Computed values

* amorphous InGaZnO4 (cooled at 3 K/ps), O atom (neighbours Ga at 1.82 Å (which has 4 O), In at 2.02 Å (4 O), Zn at 2.02 Å (5 O); 2.89 Å from the defect) at interstitial H (charge -1; as H on metal; nearest metals Zn at 1.6 Å, In at 1.8 Å, In at 3.4 Å, In at 3.4 Å and Zn at 3.4 Å): DFT (r2SCAN) (remark: not checked against measurements; a learned potential made the glass; usually not the lowest form at this charge; includes a lasting rearrangement of the glass; without the cell's charged background, about 0.2 eV higher per unit of positive charge; with the core hole its sign may differ) initial-state oxygen 1s core-electron binding energy minus its mean value in the film without defects -0.61 eV, O 1s binding energy shift in the initial-state approximation, relative to the same atom without the defect -0.63 eV